{"formula": "amorphous HfO2 with 6.7 OH per nm²", "case": "surface Hf atom (bonded to 6 O, and to Cl of the adsorbate; 1.4 Å below the adsorbate-free surface's top heavy atom) beside reacted MoOCl4 (split into Cl3MoO (on O) and Cl (on Hf)), coverage 0.84 per nm²", "xc": "r²SCAN ΔSCF on r²SCAN+rVV10 geometries", "remark": "its lab check passed, but had no case like this; one small patch, and a learned potential made the glass; its calibration, in a metal, may not carry over; other products may be lower; less sure for a transition metal in a compound", "E_B(Hf 4f7/2) (adsorbate-free surface E_vac = 0, calibrated to one experimental line) [eV]": 21.31}